Calculated properties

r2SCAN+rVV10 gives (Mg, Hf) co-doped layered hexagonal Al0.75Sc0.25N with 2.08% Mg and 2.08% Hf on the cation sites, layers held flat (σ = 0, single SQS configuration, Al34Sc12HfMgN48) an effective number of nearest neighbors of Hf of 4.9, a d_mean(Hf), bond length of 2.078 Å, an effective number of nearest neighbors of N of 4.5 and a d_mean(N), bond length of 2.002 Å. r2SCAN+rVV10 gives vacancy-compensated, anion-doped Pca2₁ Hf0.5Zr0.5O2 with N on 3.12% of anion sites and 1.56% of O sites empty (epitaxially strained to the (001) plane of the polar phase at 0% biaxial strain, in its own lowest-energy orientation, single Hf16Zr16O61N2 SQS) an effective number of nearest neighbors of Hf of 6.7, a d_mean(Hf), bond length of 2.134 Å, an effective number of nearest neighbors of Zr of 6.6, a d_mean(Zr), bond length of 2.144 Å, an effective number of nearest neighbors of O of 3.4 and a d_mean(O), bond length of 2.138 Å. r2SCAN+rVV10 gives antipolar orthorhombic Hf0.5Zr0.5O2 (Pbca) with 3.12% C substitution on the anion sublattice and 3.12% compensating vacancies on the O sublattice (σ = 0, single SQS configuration, Hf16Zr16C2O60) an effective number of nearest neighbors of Hf of 6.7, a d_mean(Hf), bond length of 2.136 Å, an effective number of nearest neighbors of Zr of 6.6, a d_mean(Zr), bond length of 2.151 Å, an effective number of nearest neighbors of O of 3.4 and a d_mean(O), bond length of 2.141 Å. r2SCAN+rVV10 gives substoichiometric polar Pca2_1 HfO2 with uncompensated oxygen vacancies occupying 3.12% of the O sublattice (coherent with the polar phase's (111) plane at 0% biaxial strain, in its own energetically preferred orientation, Hf32O62 simulation cell) an effective number of nearest neighbors of Hf of 6.6, a d_mean(Hf), bond length of 2.128 Å, an effective number of nearest neighbors of O of 3.4 and a d_mean(O), bond length of 2.127 Å. r2SCAN+rVV10 gives non-polar orthorhombic (Pbcn) HfO2 with N on 3.12% of the anion sites and compensating vacancies on 1.56% of the O sites (clamped to the polar phase's (001) plane at -2% biaxial strain, in its own lowest orientation, Hf32O61N2 cell) an effective number of nearest neighbors of Hf of 5.7, a d_mean(Hf), bond length of 2.073 Å, an effective number of nearest neighbors of O of 2.9, a d_mean(O), bond length of 2.076 Å, an effective number of nearest neighbors of N of 2.8 and a d_mean(N), bond length of 2.012 Å.